Calculated properties

Formula & Space group & measured & Theory & Result \\
\hline
BiKPt & P2$_1$3 & - & r2SCAN & crystallographic density D$_x$ 7.63 g/cm^3; energy relative to the most stable decomposition products 55 meV/atom; cohesive energy E$_c$ 3.31 eV atom⁻¹; density of states at the Fermi energy 0.215 per eV per atom \\
Cu2O3 & Fdd2 & - & r2SCAN & crystallographic density D$_x$ 5.89 g/cm^3; energy relative to the most stable decomposition products 82 meV/atom \\
I$_6$Te$_7$Tl$_2$W$_3$ & P31m & - & r²SCAN+rVV10 & crystallographic density D$_x$ 6.17 g/cm^3; energy relative to the most stable decomposition products 104 meV/atom; cohesive energy E$_c$ 3.29 eV atom⁻¹ \\
1T-silicon ditelluride & - & SiTe2 (phase not stated): density = 4.39 g/cm³ & r²SCAN+D4 & crystallographic density D$_x$ 5.58 g/cm^3; energy relative to the most stable decomposition products 131 meV/atom; density of states at the Fermi energy 0.49 per eV per atom \\